formula; case; theory; remark; result
Mo(C6H6)2 adsorbed on β-Si3N4(0001) with 6.0 F and 6.0 NH per nm²; coverage 0.67 per nm², intact; RPBE-D3//r2SCAN+rVV10; not checked against measurements; adsorption energy (negative if bound) -0.49 eV
CO2 adsorbed on bare bixbyite In2O3(111); coverage 0.56 per nm², intact; RPBE-D3//r2SCAN+rVV10; -; adsorption energy (negative if bound) -0.20 eV
TiI₃ surface species on C54-TiSi₂(131) with Si and Ti in the outermost layer (axis lengths a < b < c); -; optB88-vdW//rev-vdW-DF2; the same calculation in rev-vdW-DF2 missed its lab check; "adsorption energy (negative if bound) -4.57 eV; formation energy (against Ti(s), HI(g) and H2(g)) -7.19 eV"
RuO₄ adsorbed at the a-Al₂O₃ surface with an F density of 7.2 per nm²; molecularly adsorbed at 0.90 per nm²; rev-vdW-DF2//r2SCAN+rVV10; "not checked against measurements; one small patch, and a learned potential made the glass; the surface is metastable, as it has a lower form"; adsorption energy (negative if bound) -0.75 eV
H adatom on clean amorphous HfO₂; coverage of 0.84 nm⁻²; ωB97M-V//r2SCAN+rVV10; "not checked against measurements; one small patch, and a learned potential made the glass"; "adsorption energy (negative if bound) -1.87 eV; adsorption energy (against half a free H2 molecule) 0.49 eV"
Cu(iPr-amd) adsorbed on Al-terminated θ-CuAl2(001); iPr-amd: N,N'-diisopropylacetamidinate; rev-vdW-DF2; this method missed its lab check; "adsorption energy (negative if bound) -4.31 eV; formation energy (against Cu(s), CH4(g), NH3(g) and H2(g)) 5.27 eV"
CH₃CH₂I* on Co(0001); -; optB88-vdW//rev-vdW-DF2; the same calculation in rev-vdW-DF2 missed its lab check; "adsorption energy (negative if bound) -1.07 eV; formation energy (against CH4(g), HI(g) and H2(g)) 0.14 eV"
c-[CH₂CH₂CH₂CHCH] adsorbed on RuAl(100) with Al termination; -; RPBE//rev-vdW-DF2; the same calculation in rev-vdW-DF2 missed its lab check; "adsorption energy (negative if bound) -0.21 eV; formation energy (against CH4(g) and H2(g)) 5.16 eV"